Crystal	Space group	Case	Functional	Wire-grid extinction ratio at 193 nm [dB]	Wire-grid transmittance at 193 nm [%]
GdHIF	R-3m	-	Meep, on r²SCAN with the gap of HSE06	22.8	17
GeAs2S4	R-3m	-	Meep, on r²SCAN with the gap of HSE06	9.8	25
layered lithium chromite	R-3m	-	Meep, on r²SCAN+U with the gap of HSE06	9.1	54
ZnSiSb2	I-42d	-	Meep, on r²SCAN+rVV10 with the gap of HSE06	16.0	33
MgFeC2	Amm2	gap: HSE06, wavelength: 193, period: 100, width: 30, height: 150	Meep, on PBEsol	21.4	28
MnIn6Bi2	Amm2	gap: HSE06, wavelength: 193, period: 100, width: 30, height: 150	Meep, on r²SCAN	3.8	27
spinel zinc manganese oxide	-	gap: G0W0, wavelength: 193, period: 100, width: 30, height: 150	Meep, on r²SCAN+U with the gap of VASP's G₀W₀@r²SCAN	43.8	28
CoGa4	R-3m	-	Meep, on r²SCAN	11.2	27